First-principles data

Formula; Theory; ρ_calc [g/cm3]; Energy relative to competing phases [meV/atom]; Cohesive energy [eV/atom]; experiment
phenacite (Be2SiO4); r2SCAN meta-GGA; 2.97; -15; 6.39; density = 2.95 g/cm³ (phenakite, from specific gravity)